Simulation summary

Formula; Space group; Functional; Remark; Result
Ga4C2SSe; I-4, tetragonal; HSE06; doubtful: it includes the strain energy of another functional's geometry; formation energy from the elements -0.20 eV per atom
AuRu2Y3; P4/mmm, tetragonal; r2SCAN; -; "lattice constant a 3.449 Å; unit cell dimension c 10.44 Å; mass density 8.906 g cm⁻³; mean nearest-neighbour (NN) spacing 2.954 Å; mean separation ⟨d⟩ between gold and its 14 closest neighbors 3.250 Å"